Computed values

monoclinic Ba2PbWO6 (C2/m) was studied in DD-r²SCANH, where its calculated smallest valence-to-conduction band gap at the same k-point equals 3.457 eV. trigonal MgSn2O3 (P3m1) was studied in HISS, where its calculated smallest valence-to-conduction band gap at the same k-point equals 2.529 eV. double perovskite LiLa2TaO6 (at 6 GPa) was studied in HSE, where its calculated smallest valence-to-conduction band gap at the same k-point equals 5.657 eV. orthorhombic ScGa2N3 (Amm2) was studied in HLE16, where its calculated smallest valence-to-conduction band gap at the same k-point equals 1.263 eV.